First-principles data

C4 Hf2 Sc1 V1 in P2/m, #10 by rSCAN -> near-Fermi-level density of states (DOS, window half-width ≈ 0.2 eV) 0.175 states/eV per atom
Cd3 S1 Se3 Sn2 Te1 in Cm, #8, constrained to the Cd3Zn2Se3TeS lattice by DFT (r2SCAN) -> directional harmonic mean hole mass ⟨1/mh*⟩⁻¹ 0.626 mₑ
Cu2 In12 La1 Sr1 in I4/mmm, #139 by PET-OMAD-S (machine-learned potential) -> E_form -0.2 eV per atom
SiTe2 (silicon ditelluride) in I4/mcm, #140 by DFT-LDA -> calculated energy band gap 0.0 eV
Ga1 In1 Se2 Te2 Zn1 in C2, #5 by DFT (PBEsol) -> B0 35 GPa
C4H8N3O4As in P1, #1, under an applied pressure of 1 GPa by HSE06+D3(BJ) (remark: doubtful) -> directional harmonic mean hole mass ⟨1/mh*⟩⁻¹ 4.652 mₑ
CaMn2C2 in Fddd, spins ferromagnetic by DFT (r2SCAN) -> near-Fermi-level density of states (DOS, window half-width ≈ 0.2 eV) 0.513 states/eV per atom, spin polarisation of the electronic states near the Fermi level -19.23 %, maximum site-projected spin moment 1.458 Bohr magnetons
Hf4C2TeSe in P-6m2 by r2SCAN+rVV10 -> E_form -1.2 eV per atom
Al1 Cu3 Nb1 in Cmcm, #63, uniaxial [001] strain of +1.5% by mBEEF -> near-Fermi-level density of states (DOS, window half-width ≈ 0.2 eV) 0.439 states/eV per atom
N1 P1 V3 in I4/mcm, #140 by DFT (PBEsol) (remark: without LO-TO splitting) -> highest optical phonon frequency at Γ 705 cm-1
F2 Mn1 S6 in C2/m, #12, -3.6% (010) biaxial strain by PBEsol+DMFT -> largest persistent d-electron local moment in the paramagnet 4.872 Bohr magnetons, largest unscreened (instantaneous) d-shell local moment 4.885 Bohr magnetons
Co1 Ru3 Sc2 in R-3m, #166, uniaxial [0001] strain of +2% by DFT (r2SCAN) -> magnetic moment 0.1 μB/atom